Relaxed structures from a DFT study of these cases:
- C on O's site with added H near the interface of amorphous Al2O3 on amorphous InGa3Zn2O8
- C on O's site near the interface of amorphous Al2O3 on amorphous InGa3Zn2O8

They can include metastable forms and reference structures, such as a clean host or a free molecule. Learned potentials proposed many of the starting structures, and made any amorphous part.

A periodic cell (Al52CGa30In10O157Zn20, charge +4), relaxed in r2SCAN:
270
Lattice="11 0 0 0 11 0 0 0 25.3497" pbc="T T T"
Ga 8.302 3.869 0.225
O 7.781 9.375 0.229
O 0.262 9.901 0.279
In 2.499 3.893 0.402
Zn 7.263 0.279 0.626
Zn 3.581 0.711 0.718
O 5.568 7.155 0.665
Ga 9.533 9.136 0.889
Ga 5.516 5.218 1.002
Ga 3.441 7.311 1.005
O 8.879 5.463 1.095
O 5.77 3.209 1.215
O 3.655 5.442 1.163
In 10.927 6.202 1.206
O 1.505 7.718 1.194
O 9.027 2.829 1.578
Zn 10.97 2.903 1.649
O 0.368 1.019 1.721
O 2.964 2.318 1.722
Zn 1.459 9.66 1.864
O 3.272 10.204 1.873
O 8.949 10.536 2.16
O 6.23 0.415 2.303
O 9.812 7.808 2.271
O 0.702 4.523 2.36
Ga 6.024 2.185 2.681
Zn 8.223 6.463 2.661
O 3.92 7.797 2.801
O 5.965 5.53 2.852
Ga 10.274 0.423 3.066
Zn 8.738 3.784 3.166
O 7.2 8.012 3.159
Ga 2.8 2.067 3.502
Ga 5.578 7.296 3.451
O 0.361 9.87 3.545
In 7.29 10.027 3.493
Ga 3.871 9.983 3.564
O 7.3 2.647 3.928
O 4.616 2.664 3.928
Ga 10.632 8.129 3.889
Zn 4.717 4.705 4.021
O 0.87 6.769 3.951
Ga 1.167 4.867 4.107
O 8.753 5.334 4.213
O 10.028 1.839 4.263
Zn 2.724 7.18 4.302
O 2.943 0.471 4.359
O 5.433 9.738 4.514
O 1.701 2.997 4.623
O 3.027 5.264 4.792
O 2.947 8.946 5.025
Zn 1.513 10.312 5.027
O 8.551 10.755 5.028
Ga 8.297 1.617 5.112
O 5.133 7.133 5.304
Ga 5.381 2.566 5.635
O 10.034 8.205 5.588
Zn 10.85 2.826 5.809
O 5.834 4.347 5.8
O 0.448 4.753 5.875
O 6.587 1.266 6.027
Ga 4.562 8.8 6
In 7.877 5.013 6.067
O 8.787 2.916 6.447
Zn 10.809 6.55 6.475
In 2.385 4.073 6.567
Zn 4.829 5.892 6.783
In 9.112 9.654 6.751
O 1.085 10.626 6.827
O 3.973 2.432 6.9
O 4.411 10.498 7.024
Zn 2.525 0.905 7.104
O 1.422 7.365 7.241
Ga 6.215 10.922 7.2
O 9.202 5.92 7.322
O 7.089 9.33 7.293
O 1.208 2.464 7.437
O 6.485 5.956 7.831
O 4.359 8.049 7.826
Ga 1.016 9.053 7.757
O 3.35 5.247 8.053
O 9.28 0.316 8.158
In 8.291 2.16 8.365
O 10.271 8.849 8.362
O 6.275 1.183 8.647
Ga 4.615 2.034 8.656
Zn 2.695 7.085 8.669
In 6.336 7.918 8.799
Ga 3.995 9.822 8.76
Zn 9.343 5.094 8.98
O 3.333 0.803 9.093
Ga 0.709 2.655 9.194
O 2.236 9.368 9.154
O 9.996 3.221 9.305
Ga 6.182 4.903 9.31
O 7.679 3.926 9.504
O 4.899 3.533 9.613
O 5.515 9.655 9.784
Ga 9.78 0.048 9.944
Ga 9.701 7.977 9.866
O 1.803 3.915 10.045
Ga 3.517 4.718 10.003
O 7.948 7.479 9.979
O 5.03 6.175 10.09
O 0.443 1.062 10.305
O 10.252 6.259 10.273
Zn 2.074 10.934 10.383
Zn 6.45 0.227 10.53
O 8.326 1.126 10.509
O 2.177 6.974 10.633
O 10.018 9.504 10.937
In 0.841 5.393 11.236
In 8.773 3.032 11.29
Zn 8.083 6.58 11.753
O 3.632 4.931 11.919
Ga 4.681 6.494 11.93
O 2.858 10.062 11.868
O 10.712 3.407 12.042
Ga 2.255 8.328 11.984
O 5.546 0.719 12.115
C 2.549 1.828 12.069
O 8.214 4.736 12.234
Ga 0.405 1.682 12.308
O 3.568 2.241 12.307
O 6.302 7.044 12.452
O 10.276 0.41 12.883
Ga 10.024 9.411 12.913
O 3.691 7.643 12.965
O 8.659 8.072 12.986
O 0.671 8.341 13.027
Zn 4.487 10.178 13.033
O 0.586 5.575 13.254
Ga 6.293 1.765 13.393
O 8.145 2.114 13.538
O 6.053 3.594 13.557
Zn 4.218 4.169 13.599
Ga 6.946 8.218 13.729
O 1.099 2.485 13.844
Al 7.818 4.108 13.841
Al 0.076 4.005 13.903
O 6.331 9.944 13.916
Al 0.697 7.03 14.253
Ga 9.373 0.817 14.659
O 9.472 4.07 14.676
O 3.489 9.418 14.715
O 9.65 9.935 14.696
O 7.466 5.6 14.82
O 4.24 5.715 14.941
Al 3.82 7.604 14.909
O 5.458 1.329 15.064
O 2.148 6.815 15.165
O 5.815 7.592 15.177
O 3.301 3.385 15.279
O 10.384 7.151 15.386
Al 6.303 10.806 15.462
Al 1.422 2.431 15.646
O 0.911 4.229 15.592
Al 2.303 10.241 15.641
Al 2.575 5.087 15.694
Al 5.864 5.766 15.659
Al 8.832 6.351 15.736
O 7.916 0.366 15.923
O 2.308 0.94 15.879
O 10.471 1.876 15.866
Al 4.749 2.67 16.078
O 8.311 8.063 16.141
Al 10.007 8.849 16.053
O 0.777 9.473 16.097
Al 9.668 3.451 16.42
O 5.794 4.079 16.436
O 5.699 9.698 16.662
Al 6.668 8.14 16.785
O 8.04 2.804 17.027
O 8.949 5.098 17
O 3.944 7.665 16.996
O 6.626 6.298 17.267
Al 7.256 4.367 17.423
O 2.897 10.165 17.407
Al 7.952 1.131 17.525
O 2.579 5.205 17.466
O 4.357 1.913 17.601
O 1.581 2.531 17.648
Al 4.332 9.238 17.649
Al 2.721 1.06 17.852
Al 1.112 9.533 17.853
Al 2.823 6.834 18.089
O 10.237 9.059 18.118
O 10.387 3.426 18.151
Al 1.245 4.273 18.306
O 1.452 7.903 18.34
O 6.558 0.512 18.394
O 9.435 0.764 18.426
O 0.987 0.178 18.526
Al 10.983 1.754 18.471
O 6.887 8.46 18.537
O 0.183 5.684 18.555
Al 9.518 5.001 18.939
Al 7.291 6.74 18.996
Al 10.781 7.362 19.01
O 7.534 4.707 19.139
O 9.039 6.8 19.105
Al 5.185 1.49 19.191
Al 9.532 10.241 19.349
O 4.637 9.293 19.411
O 3.419 0.87 19.581
Al 6.46 9.933 19.583
O 3.543 6.696 19.689
O 1.964 4.195 20.01
O 0.551 1.876 20.183
O 6.028 2.773 20.177
O 6.019 6.365 20.173
O 8.079 10.193 20.273
Al 1.074 0.143 20.456
O 5.621 0.327 20.618
Al 6.188 4.584 20.557
Al 4.917 7.729 20.564
O 2.174 9.722 20.554
O 9.865 4.662 20.664
O 0.197 7.446 20.724
O 10.555 10.275 20.743
Al 3.851 10.471 20.699
Al 3.015 5.43 20.793
Al 1.38 2.995 21.206
O 6.281 8.777 21.226
O 4.425 4.519 21.369
Al 1.763 8.134 21.517
Al 6.638 1.637 21.554
Al 0.12 5.768 21.567
O 3.673 8.211 21.807
O 8.317 2.315 21.94
O 1.895 6.237 21.887
Al 7.665 9.614 21.909
O 7.24 4.82 22.043
Al 8.903 4.153 22.079
O 2.745 2.402 22.217
O 1.058 0.407 22.255
O 0.534 3.979 22.369
O 3.93 10.901 22.516
Al 10.681 10.184 22.58
Al 4.187 3.324 22.652
O 9.144 9.047 22.716
O 7.053 0.101 22.771
O 9.853 5.929 22.834
O 5.66 2.376 22.865
O 0.883 8.829 23.024
Al 2.516 0.811 23.056
O 5.056 6.396 23.302
Al 6.611 5.74 23.425
Al 4.233 7.891 23.442
Al 9.309 7.438 23.527
Al 5.407 10.805 23.526
Al 8.729 1.69 23.565
O 10.047 0.526 23.895
O 9.324 3.556 23.894
Al 0.088 3.982 24.038
O 7.615 7.113 23.971
O 5.464 9.1 24.026
O 4.07 3.431 24.418
O 2.944 8.018 24.634
O 2.164 0.537 24.723
Al 5.739 2.593 24.769
O 6.657 4.57 24.81
Al 1.108 8.391 24.772
O 7.55 1.95 24.883
O 5.225 0.802 24.989
O 0.933 5.182 24.994
O 10.309 7.716 24.97
Al 6.615 8.172 25.024
O 0.612 2.62 25.051
Al 0.45 0.758 25.227

A periodic cell (Al52CGa30In10O157Zn20, charge +4), relaxed in r2SCAN:
270
Lattice="11 0 0 0 11 0 0 0 25.3497" pbc="T T T"
Ga 8.291 3.908 0.247
O 7.8 9.366 0.211
O 0.264 9.911 0.305
In 2.476 3.881 0.412
Zn 7.329 0.27 0.624
Zn 3.587 0.737 0.73
O 5.59 7.153 0.668
Ga 5.513 5.205 0.941
Ga 3.402 7.288 0.944
Ga 9.532 9.13 0.908
O 3.654 5.439 1.133
O 8.856 5.51 1.09
O 5.772 3.195 1.21
In 10.907 6.213 1.207
O 1.492 7.729 1.17
O 8.982 2.881 1.619
O 0.341 1.047 1.731
Zn 10.924 2.925 1.692
O 2.962 2.336 1.756
Zn 1.459 9.628 1.893
O 3.153 10.442 2.087
O 8.925 10.551 2.14
O 6.204 0.375 2.243
O 9.81 7.808 2.312
O 0.693 4.55 2.352
Ga 6.015 2.133 2.651
Zn 8.223 6.465 2.704
O 3.897 7.885 2.668
O 5.982 5.523 2.777
Ga 10.253 0.419 3.06
O 7.183 8.056 3.099
Zn 8.653 3.796 3.233
Ga 5.553 7.313 3.221
Ga 2.768 2.031 3.525
In 7.256 10.054 3.492
O 0.314 9.857 3.557
Ga 3.822 10.137 3.718
O 7.274 2.546 3.93
O 4.617 2.563 3.931
Zn 4.749 4.614 3.898
O 0.936 6.811 3.92
Ga 10.633 8.092 3.939
Ga 1.238 4.923 4.074
O 10.022 1.85 4.228
Zn 2.818 7.203 4.192
O 8.719 5.352 4.271
O 2.807 0.543 4.632
O 1.707 3.058 4.579
O 5.421 9.928 4.592
O 3.097 5.274 4.667
O 2.925 8.962 5.016
O 8.568 10.756 5.002
O 5.087 7.27 5.077
Zn 1.374 10.18 5.104
Ga 8.336 1.627 5.152
Ga 5.438 2.552 5.626
Zn 10.849 2.916 5.688
O 5.904 4.32 5.671
O 10.154 8.2 5.694
O 0.535 4.802 5.863
Ga 4.554 8.833 5.995
O 6.679 1.327 6.188
In 7.907 5.069 6.194
O 8.841 2.955 6.431
Zn 4.853 5.924 6.377
In 2.428 4.02 6.537
Zn 10.859 6.481 6.631
In 9.187 9.72 6.727
Zn 2.604 0.81 6.835
O 3.988 2.411 6.878
O 1.038 10.5 6.922
O 4.399 10.518 7.033
O 1.106 2.331 7.253
Ga 6.189 10.917 7.259
O 7.219 9.427 7.429
O 9.28 5.87 7.481
O 6.428 6.142 7.55
O 1.38 7.23 7.579
O 3.687 5.162 7.75
O 4.375 8.118 7.772
Ga 1.022 8.963 7.935
O 9.414 0.567 8.023
In 8.012 2.241 8.336
Ga 10.945 1.757 8.521
Zn 3.015 6.838 8.648
O 10.177 9.039 8.579
O 6.155 1.178 8.703
Ga 4.464 2.024 8.677
In 6.359 7.886 8.824
Ga 3.96 9.8 8.809
Ga 5.681 4.977 8.859
O 7.334 4.08 9.015
O 3.29 0.711 9.07
Zn 9.155 4.963 9.155
O 2.241 9.266 9.258
O 9.789 2.967 9.412
O 4.801 3.488 9.698
O 5.537 9.641 9.78
Ga 9.675 10.677 9.845
O 0.293 0.614 9.945
O 5.074 6.385 9.913
Ga 9.707 7.763 9.893
O 7.98 7.215 9.973
O 10.456 6.124 10.198
Zn 2.03 10.941 10.382
Zn 6.343 0.217 10.524
O 8.253 0.756 10.527
O 1.969 3.228 10.647
O 2.507 6.875 10.738
O 9.866 9.266 11.073
In 1.117 5.382 11.154
C 1.17 2.701 11.44
In 9.152 2.432 11.534
Ga 5.01 3.349 11.504
O 3.154 9.891 11.55
Zn 7.808 6.285 11.705
Ga 4.395 6.488 11.676
O 5.416 1.513 11.792
O 0.138 3.476 11.786
O 8.309 4.372 12.023
O 3.812 4.683 12.027
Ga 2.261 8.348 11.954
O 6.071 6.909 12.36
O 10.16 1.067 12.86
Ga 1.011 1.243 12.884
O 0.646 8.205 12.926
Ga 9.86 8.99 12.905
O 8.427 7.815 13.037
O 3.565 7.545 13.066
O 0.789 5.519 13.244
Zn 4.021 10.069 13.244
O 5.897 3.658 13.265
Ga 6.181 1.788 13.458
Ga 6.666 8.206 13.526
O 1.867 10.869 13.605
O 7.97 2.136 13.659
Al 7.912 4.049 13.723
O 6.105 10.052 13.721
Zn 4.035 4.269 13.858
O 1.282 2.671 14.008
Al 0.236 4.074 14.059
Al 0.776 6.988 14.227
O 9.676 9.959 14.463
Ga 9.373 0.876 14.615
O 9.553 4.02 14.554
O 7.472 5.523 14.691
Al 3.773 7.583 15.033
O 3.471 9.354 14.963
O 5.391 1.353 15.078
O 4.207 5.745 15.115
O 5.827 7.601 15.12
O 10.351 7.193 15.212
O 2.097 6.82 15.318
Al 2.091 10.415 15.306
Al 6.262 10.789 15.38
O 3.274 3.446 15.483
Al 5.907 5.769 15.608
Al 8.802 6.395 15.63
O 7.907 0.313 15.847
Al 1.464 2.485 15.812
O 0.862 4.302 15.786
O 10.491 1.879 15.87
Al 2.539 5.144 15.892
Al 9.999 8.898 15.943
O 2.328 0.988 16.047
O 8.336 8.107 16.103
O 0.693 9.57 16.061
Al 4.727 2.674 16.19
O 5.851 4.05 16.344
Al 9.71 3.466 16.403
O 5.713 9.702 16.605
Al 6.688 8.162 16.747
O 8.964 5.108 16.873
O 8.066 2.779 16.952
O 3.996 7.645 17.054
O 6.679 6.301 17.176
Al 7.309 4.35 17.352
Al 7.947 1.107 17.476
O 2.863 10.178 17.503
O 2.608 5.228 17.629
Al 4.305 9.283 17.592
O 4.354 1.928 17.689
O 1.565 2.571 17.75
Al 1.141 9.571 17.798
Al 2.7 1.014 17.911
O 10.239 9.065 18.123
O 10.331 3.435 18.176
Al 2.838 6.889 18.165
O 1.439 7.922 18.301
O 6.553 0.512 18.365
O 9.414 0.766 18.407
Al 1.234 4.296 18.396
Al 10.949 1.774 18.521
O 6.893 8.454 18.496
O 0.946 0.197 18.559
O 0.162 5.695 18.555
Al 7.291 6.738 18.949
Al 9.513 5.008 18.952
Al 10.774 7.391 18.986
O 7.545 4.7 19.072
O 9.031 6.796 19.082
Al 5.188 1.478 19.237
Al 9.549 10.244 19.338
O 4.656 9.298 19.384
Al 6.464 9.925 19.555
O 3.402 0.875 19.651
O 3.519 6.732 19.767
O 1.927 4.23 20.096
O 6.006 6.35 20.11
O 0.52 1.892 20.227
O 6.047 2.772 20.193
O 8.081 10.182 20.247
Al 1.073 0.151 20.466
Al 6.188 4.582 20.54
Al 4.928 7.739 20.548
O 5.642 0.315 20.619
O 2.158 9.717 20.568
O 9.859 4.68 20.674
O 0.21 7.441 20.708
Al 3.843 10.438 20.709
O 10.54 10.302 20.761
Al 3.008 5.45 20.857
O 6.303 8.751 21.211
Al 1.359 2.993 21.258
O 4.429 4.522 21.383
Al 1.756 8.149 21.52
Al 6.655 1.633 21.571
Al 0.121 5.783 21.575
O 3.695 8.263 21.802
O 1.892 6.268 21.947
Al 7.67 9.619 21.888
O 8.328 2.331 21.965
O 7.241 4.838 22.022
Al 8.909 4.176 22.094
O 1.064 0.415 22.27
O 2.735 2.418 22.259
O 0.502 3.988 22.398
O 3.933 10.908 22.522
Al 10.674 10.205 22.586
Al 4.191 3.325 22.668
O 9.14 9.062 22.718
O 7.051 0.097 22.762
O 9.845 5.947 22.837
O 5.665 2.376 22.873
O 0.865 8.843 23.026
Al 2.522 0.812 23.072
O 5.043 6.408 23.305
Al 6.603 5.75 23.404
Al 4.239 7.917 23.43
Al 9.3 7.457 23.527
Al 5.41 10.81 23.527
Al 8.748 1.719 23.588
O 10.055 0.545 23.915
O 9.313 3.58 23.927
O 7.607 7.116 23.953
O 5.47 9.107 24.031
Al 0.077 4.003 24.067
O 4.075 3.438 24.436
O 2.938 8.048 24.614
O 2.165 0.545 24.744
Al 5.741 2.575 24.77
O 6.652 4.572 24.79
Al 1.089 8.412 24.767
O 7.552 1.939 24.892
O 5.203 0.804 24.983
O 0.933 5.207 25
O 10.294 7.733 24.978
Al 6.625 8.174 25.018
O 0.608 2.641 25.079
Al 0.451 0.772 25.252

A periodic cell (Al52CGa30In10O157Zn20, charge +4), relaxed in r2SCAN:
270
Lattice="11 0 0 0 11 0 0 0 25.3497" pbc="T T T"
Ga 8.229 3.911 0.204
O 7.762 9.416 0.221
O 0.227 9.919 0.276
In 2.445 3.909 0.389
O 5.434 7.151 0.408
Zn 7.228 0.316 0.594
Zn 3.554 0.707 0.715
Ga 9.507 9.155 0.9
Ga 5.467 5.254 0.952
Ga 3.391 7.335 0.971
O 3.607 5.462 1.136
O 8.805 5.513 1.054
O 5.808 3.275 1.194
In 10.88 6.222 1.205
O 1.472 7.733 1.16
O 8.976 2.897 1.573
O 0.351 1.028 1.747
O 2.978 2.342 1.678
Zn 10.905 2.901 1.674
O 3.261 10.14 1.779
Zn 1.422 9.676 1.867
O 8.953 10.569 2.138
O 6.202 0.44 2.263
O 0.677 4.529 2.324
O 9.794 7.826 2.285
Ga 6.038 2.21 2.65
Zn 8.188 6.478 2.666
O 5.953 5.601 2.773
O 3.919 7.815 2.757
O 7.146 8.068 2.964
Ga 10.267 0.416 3.109
Zn 8.698 3.84 3.179
Ga 5.573 7.346 3.449
In 7.286 10.06 3.435
Ga 2.818 2.072 3.455
Ga 3.884 9.933 3.474
O 0.358 9.866 3.577
O 7.319 2.642 3.891
O 4.625 2.674 3.883
O 0.873 6.791 3.9
Ga 10.62 8.128 3.915
Zn 4.759 4.707 3.967
Ga 1.184 4.881 4.05
O 2.976 0.439 4.216
O 8.703 5.383 4.248
O 10.032 1.863 4.27
Zn 2.723 7.191 4.288
O 5.447 9.701 4.439
O 1.719 2.987 4.582
O 3.038 5.272 4.682
O 8.574 10.759 4.949
O 2.983 8.946 5.014
Zn 1.593 10.351 5.013
Ga 8.301 1.633 5.111
O 5.17 7.158 5.276
Ga 5.365 2.542 5.605
O 9.945 8.139 5.599
O 5.87 4.311 5.725
Zn 10.822 2.854 5.821
O 0.455 4.763 5.795
O 6.576 1.224 5.921
Ga 4.608 8.834 5.982
In 7.937 5.029 6.163
O 8.789 2.938 6.453
In 2.394 4.026 6.464
Zn 10.798 6.502 6.494
Zn 4.911 5.835 6.67
In 9.115 9.678 6.688
O 1.046 10.669 6.777
O 3.948 2.402 6.858
O 4.495 10.49 7.019
O 1.344 7.469 7.153
Ga 6.28 10.945 7.173
Zn 2.395 0.956 7.262
O 7.14 9.346 7.391
O 1.142 2.542 7.453
O 9.338 5.778 7.482
O 6.559 5.942 7.721
O 3.399 5.252 7.82
O 4.462 8.093 7.809
Ga 1.019 9.133 7.768
O 9.24 0.395 7.945
In 8.37 2.225 8.423
Zn 2.781 7.133 8.356
O 10.275 9.083 8.504
O 6.295 1.254 8.566
Ga 4.609 2.058 8.627
Ga 4.045 9.848 8.767
In 6.357 7.853 8.852
O 3.379 0.777 9.064
O 2.29 9.345 9.093
Ga 6.22 4.862 9.215
Zn 9.423 5.063 9.23
Ga 0.737 2.623 9.272
O 7.712 3.924 9.448
O 4.831 3.603 9.528
O 10.049 3.184 9.706
Ga 9.906 10.901 9.666
Ga 3.447 4.843 9.787
O 0.509 0.85 9.899
Ga 9.748 7.935 9.89
O 5.52 9.675 9.945
O 1.754 3.988 9.996
O 5.235 6.2 10.003
O 8.029 7.314 9.96
O 2.739 6.642 10.233
Zn 6.617 0.311 10.334
O 10.53 6.338 10.295
O 8.433 0.971 10.366
Zn 2.052 10.883 10.408
O 9.941 9.482 10.98
In 1.224 5.672 11.277
In 9.009 2.609 11.557
O 2.701 1.968 11.701
Zn 7.848 6.362 11.708
Ga 4.338 6.686 11.68
O 3.106 10.075 11.724
O 5.595 1.077 11.8
O 3.462 4.99 11.896
Zn 4.918 10.268 12.144
O 8.418 4.529 12.168
O 6.063 7.021 12.318
C 3.414 2.358 12.481
O 9.994 1.177 12.758
Ga 9.886 9.062 12.778
O 8.482 7.865 12.949
O 3.49 7.624 13.043
O 0.617 8.245 13.042
Ga 2.333 9.168 13.092
O 0.527 5.493 13.224
Ga 5.979 2.017 13.291
O 5.97 3.832 13.538
Zn 4.124 4.35 13.548
O 7.823 2.172 13.579
Ga 6.742 8.162 13.574
O 6.172 9.955 13.653
Al 7.803 4.134 13.791
Ga 0.413 1.147 13.855
O 1.433 10.716 13.878
O 1.21 2.758 13.972
Al 0.151 4.14 14.238
Al 0.661 6.95 14.253
O 9.577 10.026 14.324
Ga 8.901 0.857 14.475
O 9.473 3.959 14.638
O 7.485 5.644 14.74
O 3.207 9.28 14.836
O 5.305 1.398 14.967
O 4.221 5.752 15.028
Al 3.774 7.576 14.956
O 5.789 7.623 15.124
O 2.073 6.794 15.234
Al 6.057 10.796 15.242
O 10.262 7.155 15.282
O 3.322 3.494 15.471
O 10.264 1.679 15.574
Al 5.896 5.776 15.62
Al 2.02 10.36 15.574
Al 9.905 8.928 15.737
O 7.7 0.224 15.808
Al 1.744 2.689 15.826
O 0.944 4.363 15.825
Al 8.704 6.421 15.838
Al 2.644 5.214 15.872
O 2.224 1.044 16.027
O 8.282 8.213 16.104
Al 4.758 2.679 16.159
O 0.503 9.565 16.201
Al 9.542 3.276 16.371
O 5.794 4.106 16.44
O 5.554 9.744 16.526
Al 6.605 8.247 16.729
O 7.913 2.647 16.897
O 8.889 4.989 16.909
O 3.994 7.662 17.058
O 6.732 6.369 17.155
Al 7.264 4.245 17.403
O 2.734 10.153 17.376
Al 7.839 0.977 17.458
O 4.312 1.886 17.646
O 2.692 5.269 17.634
Al 4.23 9.317 17.61
O 1.563 2.63 17.748
Al 2.631 1.029 17.931
Al 1.007 9.503 17.94
O 10.18 3.286 18.086
Al 2.932 6.906 18.259
O 1.458 7.842 18.336
O 6.469 0.458 18.395
O 9.348 0.676 18.358
Al 1.339 4.334 18.39
O 10.276 9.008 18.428
O 0.132 5.594 18.54
O 6.859 8.51 18.475
O 0.916 0.229 18.56
Al 10.868 1.738 18.553
Al 9.473 4.911 18.918
Al 7.267 6.8 18.91
O 9.004 6.717 19.011
Al 10.755 7.312 19.013
O 7.526 4.579 19.092
Al 5.109 1.416 19.245
O 4.582 9.409 19.332
Al 9.468 10.223 19.418
O 3.338 0.833 19.649
Al 6.361 9.9 19.594
O 3.578 6.719 19.887
O 1.94 4.234 20.108
O 6.061 6.305 20.093
O 0.464 1.922 20.23
O 5.969 2.742 20.174
O 7.99 10.198 20.28
Al 1.006 0.177 20.486
Al 6.206 4.535 20.497
O 2.007 9.691 20.49
O 5.599 0.308 20.674
O 9.839 4.642 20.665
O 0.161 7.38 20.733
Al 3.749 10.303 20.735
O 10.438 10.416 20.832
Al 2.993 5.431 20.917
Al 5.011 7.489 20.959
O 6.276 8.745 21.227
Al 1.321 3.007 21.257
O 4.426 4.505 21.413
Al 6.624 1.623 21.523
Al 1.682 8.155 21.518
Al 0.09 5.758 21.605
O 3.625 8.474 21.786
O 8.278 2.341 21.924
Al 7.634 9.634 21.917
O 7.199 4.828 22.013
O 1.886 6.292 21.98
Al 8.863 4.171 22.084
O 2.688 2.423 22.248
O 1.037 0.423 22.278
O 0.501 4.02 22.407
O 3.882 10.943 22.537
Al 4.168 3.272 22.637
Al 10.625 10.234 22.621
O 9.104 9.065 22.731
O 7.09 0.141 22.798
O 9.782 5.944 22.828
O 5.115 6.714 22.759
O 5.613 2.292 22.864
O 0.817 8.854 23.022
Al 2.48 0.832 23.079
Al 6.538 5.827 23.32
Al 4.192 8.1 23.423
Al 8.66 1.683 23.544
Al 9.261 7.458 23.526
Al 5.39 10.949 23.494
O 10.002 0.556 23.914
O 9.27 3.578 23.888
O 7.545 7.166 23.93
O 5.454 9.228 24.018
Al 0.024 3.995 24.068
O 4.053 3.484 24.393
O 2.901 8.034 24.589
O 2.12 0.565 24.74
O 6.547 4.651 24.712
Al 5.703 2.639 24.768
Al 1.057 8.409 24.761
O 7.508 2.01 24.873
O 5.199 0.861 25.008
O 0.881 5.209 24.988
O 10.258 7.734 24.971
Al 6.588 8.251 24.994
O 0.566 2.639 25.07
Al 0.411 0.78 25.251
